Calculated properties

one Ar atom on free-standing monolayer h-BN with a four-atom hole (one N and its three neighbours) whose 6 rim atoms each carry one H, at the transition state for permeation | r²SCAN+rVV10 (remark: within the noise) | imag. freq. along the path (fixed sheet) 88 cm-1
pristine freestanding hexagonal SiO$_{2}$ bilayer with one O$_{2}$ molecule on it, at the transition state for permeation | r²SCAN+rVV10 (remark: within the noise) | imag. freq. along the path (fixed sheet) 79 cm-1
one HF on free-standing 1L h-BN with a ring hexavacancy (6 edge atoms, one H each), at the transition state for permeation | r²SCAN+rVV10 (remark: within the noise) | imag. freq. along the path (fixed sheet) 81 cm-1
lone N$_{2}$ molecule on substrate-free graphene with a C6 ring vacancy whose 6 perimeter carbon sites are occupied by nitrogen, at the transition state for permeation | r²SCAN+rVV10 (remark: within the noise) | imag. freq. along the path (fixed sheet) 93 cm-1